Simulation summary

| Compound | Space group | System | Method | Minimum C–Ge interatomic distance in charge state +1 [angstrom] | Minimum C–Ge interatomic distance in charge state 0 [angstrom] | Minimum C–Ge interatomic distance in charge state -1 [angstrom] |
|---|---|---|---|---|---|---|
| diamond-cubic Ge | Fd-3m | interstitial C | r²SCAN | 1.87 | 1.88 | 1.91 |